{"formula": "Zn2SiO4 phase II", "xc": "HSE06 with spin-orbit coupling where it matters", "mean electron mass [electron masses]": 0.37}
{"formula": "orthorhombic GaHg2AgTe4", "sg": "Pmn21", "xc": "HSE06+D3", "computed least direct gap [eV]": 0.77, "computed band gap with spin-orbit coupling [eV]": 0.51, "density [g/cm³]": 7.23, "energy above competing phases [meV/atom]": 9}
{"formula": "Li2Ni3TiO8", "sg": "P212121", "xc": "r2SCAN+U", "shear modulus [GPa]": 63, "Young's modulus [GPa]": 163}
{"formula": "rhombohedral Sn2MgCaS4", "sg": "R-3m", "xc": "r2SCAN+rVV10", "density [g/cm³]": 3.97, "energy above competing phases [meV/atom]": 116, "cohesive energy [eV/atom]": 4.10}
{"formula": "monoclinic Si3O6Se", "sg": "Cm", "xc": "HSE06", "computed least direct gap [eV]": 2.05}
{"formula": "orthorhombic CdAgRbTe2", "sg": "Pnma", "case": "(0 1 1) surface", "xc": "r2SCAN+rVV10", "surface energy [J/m²]": 0.41}
{"formula": "PKU-5 (Al4B6O15)", "xc": "r2SCAN", "net moment [μB per atom]": 0.00}
{"formula": "monoclinic MgSnP2O8", "sg": "C2/m", "xc": "r2SCAN", "electronic permittivity by r2SCAN": 2.89}